Simulation summary

crystal	space group	system	method	result
Ba2WO3F4	#9	neutral F vacancy, site 4a at 0.0 0.15 0.38, F-rich	DFT (r2SCAN)	unrelaxed E_form 5.93 eV; change in total magnetic moment 1 Bohr magnetons
ErPd2Si	Pnma	neutral Er vacancy, Er-rich	DFT (r2SCAN)	unrelaxed E_form 3.81 eV; net magnetic moment change without the 4f contribution 0.0 Bohr magnetons
Sc6IrTe2	#189	neutral Sc vacancy, site 3f at 0.39 0 0, Sc-rich	DFT (r2SCAN)	unrelaxed E_form 1.51 eV
EuMoO4F	#14	neutral Mo vacancy, Mo-rich	DFT (r2SCAN)	unrelaxed E_form 18.07 eV; change in total magnetic moment 6 Bohr magnetons
half-Heusler TiNiSb	-	neutral Ni vacancy, Ni-rich	DFT (r2SCAN)	unrelaxed E_form 1.02 eV; change in total magnetic moment 0.4 Bohr magnetons
WCo7	P-6m2	neutral Co vacancy, site 3k at 0.83 0.17 0.5, Co-rich	DFT (r2SCAN)	unrelaxed E_form 1.94 eV; change in total magnetic moment 0.2 Bohr magnetons
quartz-type BPO4	-	neutral B vacancy, B-rich	DFT (r2SCAN)	unrelaxed E_form 12.58 eV; change in total magnetic moment 3 Bohr magnetons
Ba6Ag3Au	#11	neutral Ag vacancy, site 2e at 0.81 0.25 0.47, Ag-rich	DFT (r2SCAN)	unrelaxed E_form 0.53 eV; change in total magnetic moment 0.3 Bohr magnetons
Sr3Au8Ge3	#58	neutral Sr vacancy, site 4g at 0.01 0.3 0, Sr-rich	DFT (r2SCAN)	unrelaxed E_form 3.54 eV
ZrCoSi	#62	neutral Zr vacancy, Zr-rich	DFT (r2SCAN)	unrelaxed E_form 4.39 eV; change in total magnetic moment -2.4 Bohr magnetons
příbramite (CuSbSe2)	#62	neutral Cu vacancy, Cu-rich	r2SCAN+rVV10	unrelaxed E_form 0.44 eV
BiSbS3	#62	neutral S vacancy, site 4c at 0.38 0.25 0.56, S-rich	r2SCAN+rVV10	unrelaxed E_form 2.07 eV; change in total magnetic moment 0.0 Bohr magnetons